DFT results

Task: estimate the r²SCAN+rVV10 result for Ti atom adsorbed on the surface of a freestanding 1T-ZrS₂ monolayer (remark: not checked against measurements).
Answer: neutral-defect formation energy with μ_Ti from hcp Ti 0.18 eV